Calculated properties

When Ag2RbPS4 (space group No. 121) is calculated with PET-OMat-S (machine-learned potential) (remark: without LO-TO splitting), the highest zone-center phonon frequency is 495 cm-1.

When FeCoNi2 (space group P4/mmm) is calculated with r²SCAN, the net magnetic moment is 1.50 μB/atom.

When RbOsF6 (space group R-3m) is calculated with MACE-MPA-0 (machine-learned potential), the volume is 18.4 Å³/atom.

We ran r²SCAN on YLa (space group No. 164) and found that its Drude plasma energy (mean over directions) is 3.390 eV, its Drude plasma energy (in the basal plane) is 3.125 eV, its Drude plasma energy (along c) is 3.865 eV, its resistivity times mean free path, ρλ (mean over directions) is 12.85 10⁻¹⁶ Ω m², its resistivity times mean free path, ρλ (in the basal plane) is 16.29 10⁻¹⁶ Ω m² and its resistivity times mean free path, ρλ (along c) is 9.035 10⁻¹⁶ Ω m².

When In2GaAlP3Sb (space group No. 8) is calculated with r2SCAN+D3(BJ) (remark: doubtful: it includes the strain energy of another functional's geometry), the energy of mixing from In3AlP3Sb and Ga3AlP3Sb in the R3m structure is 12.94 meV/atom.

When V5Ni (space group No. 65) (on the lattice of V5Pt) is calculated with r²SCAN, the mean distance to the nearest neighbour is 2.543 Å and the mean distance from the Ni site to its 14 nearest neighbours is 2.768 Å.

When Sr2Lu2AgAuS6 (space group No. 38) is calculated with HSE, the formation energy is -1.71 eV/atom.

We ran HSE on TiPt2Cu (space group No. 139) and found that its density of states within about 0.2 eV of the Fermi level is 0.353 states/eV per atom and its mean Fermi velocity is 6.066 10⁵ m/s.

When NiAs-type TiS is calculated with r2SCAN+rVV10, the density of states within about 0.2 eV of the Fermi level is 0.601 states/eV per atom and the mean Fermi velocity is 2.759 10⁵ m/s.

When Na3Cd2Cl7 (space group No. 139) is calculated with r²SCAN (remark: without LO-TO splitting), the highest zone-center phonon frequency is 285 cm-1.

When MgIn3 (space group No. 139) (on the lattice of TiIn3) is calculated with r²SCAN, the density of states within about 0.2 eV of the Fermi level is 0.348 states/eV per atom and the mean Fermi velocity is 14.25 10⁵ m/s.

We ran HSE06+D3 on NOBrF4 (space group No. 108) (at 3 GPa) and found that its computed band gap is 3.28 eV.

When InSeF (space group No. 12) is calculated with rVV10, the volume is 21.9 Å³/atom.

When CsKTl2Pb2 (space group No. 99) is calculated with HISS, the elastic constant C44 is 5.27 GPa, the Poisson's ratio (Hill average) is 0.261, the longitudinal speed of sound in a polycrystal is 1.865 km/s, the transverse speed of sound in a polycrystal is 1.060 km/s and the elastic Debye temperature is 102.8 K.

When TiNbNi (space group Ima2) is calculated with HSE, the density of states within about 0.2 eV of the Fermi level is 0.766 states/eV per atom.

When GaAl2BSb4 (space group P3m1) is calculated with GGA-PBEsol (remark: doubtful; metallic, and in good metals electrons carry most of the heat; the lattice part leaves out scattering by electrons, so may be too high), the lattice thermal conductivity along the c axis at 300 K is 10.90 W/(m K).

When BaZn4GeSi2 (space group No. 123) is calculated with optB88-vdW, the density of states within about 0.2 eV of the Fermi level is 0.236 states/eV per atom.

We ran rVV10 on β-As2Te3 (-3% uniaxial strain along [0001]) and found that its energy relative to the unstrained cell is 2.902 meV/atom and its uniaxial stress, positive in tension is -1.075 GPa.

When WAs2 (space group No. 12) (-1% biaxial strain in the (001) plane) is calculated with SCAN, the density of states within about 0.2 eV of the Fermi level is 0.307 states/eV per atom.

We ran r²SCAN on K2SnHfSe4 (space group No. 10) and found that its lowest optical phonon at the zone centre (negative if imaginary) is 52.03 cm⁻¹.

We ran M06 on Al2CO (space group R-3m) (+3% biaxial strain in the (11-20) plane, other dimensions held) and found that its computed band gap is 2.29 eV.

When CsLiCdSe2 (space group No. 119) is calculated with HSE, the computed smallest direct gap is 2.638 eV.

When BeZn3SeTe3 (space group No. 160) is calculated with GW (G0W0 from HSE06), the computed band gap is 2.40 eV.

We ran PET-OMat-S (machine-learned potential) on Sc2Zn4AlGa3 (space group No. 21) (remark: without LO-TO splitting) and found that its highest zone-center phonon frequency is 308 cm-1.

We ran GGA-PBEsol on Cs2YbCl4 (space group No. 139) (at 4.5 GPa) and found that its volume is 29.6 Å³/atom.

We ran HSE on AgCu2GaS4 (space group I-42m) and found that its density of states within about 0.2 eV of the Fermi level is 0.573 states/eV per atom.

We ran DFT-LDA on LaBrI2 (space group No. 63) and found that its hole mass (harmonic mean over directions) is 0.636 m_e.

When BeHg4Se5 (space group No. 82) (+2% biaxial strain in the (001) plane, other dimensions held) is calculated with PET-OMAD-S (machine-learned potential) (remark: without LO-TO splitting), the highest zone-center phonon frequency is 411 cm-1.

When ScTiIr (space group No. 189) is calculated with r²SCAN, the lattice constant a is 6.548 Å, the lattice constant c is 4.386 Å, the density is 8.720 g/cm³ and the mean distance to the nearest neighbour is 2.613 Å.

When BeTe (space group No. 216) (+1% uniaxial strain along [001], other dimensions held) is calculated with r²SCAN, the mean distance to the nearest neighbour is 2.460 Å, the shortest distance from Te to its first shell of neighbours is 2.460 Å and the longest distance from Te to its first shell of neighbours is 2.460 Å.

We ran DFT-LDA on Mg6SeS5 (space group No. 189) (remark: doubtful: it includes the strain energy of another functional's geometry) and found that its formation energy is -1.52 eV/atom.

We ran HSE on Mg2Cd5S7 (space group No. 160) and found that its formation energy is -1.01 eV/atom.